Simulation summary

Compound; Space group; Theory; Result
CaTiF₅; C2/c, monoclinic; DFT (PBE); enthalpy of formation -3.58 eV per atom
Tm₂CO; R3̄m, rhombohedral; DFT (r2SCAN); enthalpy of formation -2.06 eV per atom
NbS2Br2; C2/m; r2SCAN+rVV10; average volume per atom 24.3 Å^3/atom
LiTiCl₃; P6₃22, hexagonal; r2SCAN+U; enthalpy of formation -1.89 eV per atom